Computed values

[r²SCAN+rVV10] initially clean α-Al₂O₃(0001) surface with 0.7 O atoms per nm² each replaced by 2 Cl, lateral cell area of 1.37 nm²: valence band edge of the slab, referenced to the vacuum level = -7.36 eV, conduction band minimum of the slab relative to vacuum = -2.65 eV
[r²SCAN+rVV10] amorphous SiO₂ with 4.1×10¹⁴ OH/cm², full inhibitor layer of butanethiol (bound by BuSH + OH* → C4H9S* + H2O), lateral cell area 1.45 nm², 3.4 molecules per square nanometre (remark: one patch of a glass that a learned potential made; the full layer is unfavourable at 200 °C and 100 Pa; the slab has a lower form; this layer may not form): energy of the highest occupied electronic state of the slab with respect to the vacuum level = -5.33 eV, conduction band minimum of the slab relative to vacuum = -1.08 eV